Computed values

We ran r2SCAN+rVV10 on a surface Ru atom (bonded to 9 Ru, and to Mo of the adsorbate; 0.1 Å below the adsorbate-free surface's top heavy atom) beside the adsorbed product of the step MoOCl4 → MoOCl3* + Cl* on clean Ru(0001) (areal coverage of 0.99 per square nanometer) (remark: the product may have lower forms) and found that its shortest Ru–Ru bond length is 2.52 Å, its max. Ru-Ru bond distance is 2.79 Å and its Ru–Mo bond length to the adsorbate is 2.38 Å.